First-principles data

the transition state of the gas-phase protolysis Rh(C2H4)2Cp + CH3SH → Rh(C2H4)2(CH3S) + CpH, singlet path by ωB97X-D3(BJ) → Rh···C separation in the bond undergoing cleavage 2.35 Å, Mayer bond order (MBO) of the Rh–C bond being broken 0.62, H···S separation in the bond undergoing cleavage 1.68 Å, Mayer bond order (MBO) of the H–S bond being broken 0.43, bond-forming Rh···S distance 2.34 Å, Mayer bond order of the incipient Rh···S bond 0.72
product complex of the gas-phase protolysis Rh(EtCp)(chd) + CH3OH → Rh(CH3O)(chd) + EtCpH, singlet; EtCpH: 1-ethylcyclopentadiene, chd: 1,3-cyclohexadiene by ωB97X-D3(BJ) → length of the Rh–C bond that is cleaved in the reaction 2.23 Å, Mayer bond order of the reaction's scissile Rh–C bond 0.98, length of the H–O bond that is cleaved in the reaction 4.48 Å, Mayer bond order of the reaction's scissile H–O bond 0.00, d(Rh–O) for the bond formed by the reaction 1.96 Å, Mayer bond index of the Rh-O bond that the reaction creates 0.62
gas-phase protolysis Rh(MeCp)(chd) + CH3CH2OH → Rh(CH3CH2O)(chd) + MeCpH, MeCpH: 1-methylcyclopentadiene, chd: 1,3-cyclohexadiene by ωB97X-D3(BJ) → length of the reacting Rh–C bond in the first reactant 2.20 Å, first-reactant Mayer bond order for the Rh–C bond that undergoes reaction 1.85, Hirshfeld atomic charge on rhodium in reactant 1 0.33 e, reacting H-O bond distance in reactant 2 0.96 Å, MBO of the reacting H–O bond in reactant 2 0.98